Task: estimate the r2SCAN meta-GGA result for interstitial H at the core of the pure-edge Lomer dislocation with Ga core atoms in cubic GaP (space group F-43m, No. 216) (Burgers vector 1/2⟨110⟩, line along ⟨110⟩, glide plane (001), core structure: 5/7 ring, one defect per 15.4 Å of line) (remark: the crystal between the cell's cores is strongly sheared).
Answer: nearest-neighbor distance of H in bulk, q = +1 1.42 Å and net charge on the hydrogen atom from Löwdin population analysis, for the bulk defect with total charge +1 -0.02 e